Computed values

1. IGZO in P2/m, no. 10, W-on-Ga substitution (W_Ga), Ga and Zn ordered in rows, charge +1, spin 1, about Cs symmetry, nucleus: Zn with 4 O at 1.95 to 2.03 Å, 3.24 Å from the atom with the most spin, mean of 2 alike: HSE (remark: the isotropic part lacks core polarization) principal ⁶⁷Zn hyperfine value (smallest in size) 6.60 MHz, principal ⁶⁷Zn hyperfine value (middle in size) 6.64 MHz, principal ⁶⁷Zn hyperfine value (largest in size) 7.15 MHz